First-principles data

formula, space group, system, theory, remark, result
YNi₃Cu₂, P6/mmm, "Au on the Cu site, substitution level 1/12", DFT-PBEsol, -, density of states within about 0.4 eV of the Fermi level 0.800 states/eV per atom
pyrite-type GeN₂, Pa3̄, "Te on the Ge site, substitution level 1/8", hybrid DFT (HSE06), -, theoretical widest gap near the Fermi level 1.777 eV; theoretical gap between filled and empty levels 1.777 eV
InGaN2, Cm, "Ge substituting for In (site 2 of 4), 1 in 8", DFT-PBEsol, -, substitution energy 0.20 eV
CaCoGa₄, Pmma, "(001)-oriented surface, 20.3 Å thick film", SG4, doubtful: it includes the strain energy of another functional's geometry, surface energy 1.09 J/m2
Ti₂N₂O, Cmc2₁, "(010)-oriented surface, 12.0 Å thick film", hybrid DFT (HSE06), -, surface energy 1.43 J/m2
MgIn₂Se₄, P4̄2m, "Br on the Se site, substitution level 1/16", r2SCAN+D4, -, theoretical widest gap near the Fermi level 1.452 eV; theoretical gap between filled and empty levels 0.000 eV
TiTa₃O₆, R3̄, -, DFT (r2SCAN), -, theoretical widest gap near the Fermi level 0.699 eV; theoretical gap between filled and empty levels 0.699 eV
SnHg₃Se₄, Pmn2₁, -, SCAN+rVV10, doubtful: it includes the strain energy of another functional's geometry, energy of formation -0.13 eV/atom
C14 Laves phase Na2Ba, P63/mmc, "In substituting for Na (site 1 of 2), 1 in 24", PET-OMat-S (machine-learned potential), -, substitution energy -0.57 eV
Cu₅Ge, Cmmm, "(100)-oriented surface, 7.3 Å thick film", hybrid DFT (HSE06), -, theoretical band gap 0.00 eV
TaMo6, R-3, "(11-20) surface, 5.9 Å film", WC, -, work function 4.02 eV
AgAu₅Zn₃Ga₆, P6̄2m, near configuration, hybrid DFT (HSE06), doubtful: it includes the strain energy of another functional's geometry, interaction energy of the pair (negative for attraction) 0.039 eV
Ta₂W₄CN₅, P3m1, -, WC, -, density of states within about 0.4 eV of the Fermi level 0.335 states/eV per atom
Sc₂RhGa₈, P4/mmm, "neutral Sc vacancy, calculated in a cell of 33 atoms", hybrid DFT (HSE06), -, density of states within about 0.4 eV of the Fermi level 0.291 states/eV per atom
La₂PdO₂, I4/mmm, -, r2SCAN+D3(BJ)-ATM, doubtful, mean electron mass 0.59 m_e
Cs₂PdBi₂, Cmcm, "(010)-oriented surface, 15.1 Å thick film", hybrid DFT (HSE06), -, theoretical band gap 0.95 eV